First-principles data

## Zn2Ti3N in #213, (001) surface, 10.1 Å film
r²SCAN results
density of states within about 0.2 eV of the Fermi level: 0.988 states/eV per atom

## AuCo2Sc4 in #166, (0001) surface, 7.1 Å film
r²SCAN results
density of states within about 0.2 eV of the Fermi level: 0.776 states/eV per atom

## B2 AlSc
r²SCAN results
lattice constant a: 3.372 Å
density: 3.115 g/cm³
mean distance to the nearest neighbour: 2.920 Å
mean distance from Sc to its 8 nearest neighbours: 2.920 Å
experimental value: a = 3.45 Å (CsCl type, 298 K)

## La3Ir4P4 in Immm, neutral La interstitial, 33-atom cell, from the pure elements
TM results
remark: doubtful: it includes the strain energy of another functional's geometry
defect formation energy: 3.94 eV

## AuAgPd10 in #123
r²SCAN+SOC results
density of states within about 0.4 eV of the Fermi level: 1.347 states/eV per atom

## Ga4Zn3Ba in #123, V_Ba^× center, 32-atom cell, from the pure elements
PET-MAD-S 1.6 (machine-learned potential) results
defect formation energy: 3.39 eV

## Sn2Ca6NS in #225, Al_Sn center, 1 in 8
r²SCAN+rVV10 results
density of states within about 0.4 eV of the Fermi level: 0.465 states/eV per atom

## In7Zn in #225, Ni_Zn center, 1 in 4
MACE-MPA-0 (machine-learned potential) results
substitution energy: 0.80 eV

## Mn2NiO8 in P-3, sheet, 1 layer
HISS results
electron affinity: 6.96 eV

## Y5BSe4 in #87, V_Y^× center (next to 2 B and 4 Se), 40-atom cell, from the pure elements
HSE results
remark: doubtful: it includes the strain energy of another functional's geometry
defect formation energy: 3.13 eV

## Bi2BaF12 in #2, O_F center (site 4 of 6), 1 in 24
r²SCAN+D3(BJ) results
net spin moment of the cell: 1 μB
largest spin moment on one atom: 0.933 μB

## B8P6SbAs in #38
HSE results
density: 3.909 g/cm³
mean distance to the nearest neighbour: 1.974 Å
lattice constant a: 6.559 Å
lattice constant b: 6.558 Å
lattice constant c: 9.263 Å
mean distance from As to its 4 nearest neighbours: 2.071 Å

## Zn2Cd3S3Te2 in #8
HSE results
shortest distance between two atoms: 2.347 Å

## Fe4Ir7Ni in P-3m1, Ru substituting for Fe (site 1 of 2), 25% Ru
PBEsol+DMFT results
largest lasting moment of a d shell in the paramagnet: 1.946 μB
largest instantaneous moment of a d shell: 2.486 μB

## Sn2Pd4ScMg in #166, (11-20) surface, 6.8 Å film
r²SCAN+SOC results
remark: doubtful: it includes the strain energy of another functional's geometry
surface energy: 1.09 J/m²

## Pd2Ca5Ge in #69, V_Ca^× center (site 1 of 3), 32-atom cell, from the pure elements
GGA-PBEsol results
remark: doubtful: a label or description may not fit the structure that was computed
defect formation energy: 1.27 eV